Computed values

| Formula | Space group | System | Theory | Remark | Q (V_Pd mechanism, equilibrium, Pd-rich, from the most stable site) [eV] | Equilibrium activation energy Q for diffusion via Pd vacancies in the Si-rich limit, measured from its lowest-energy site [eV] |
|---|---|---|---|---|---|---|
| Pd₂Si | No. 189 | Pt in solid solution, chemical potentials bounded by the elemental phases or spontaneous vacancy formation, competing compounds not considered | PBEsol on r2SCAN geometries | the same calculation in r2SCAN missed its lab check | 2.92 | 1.77 |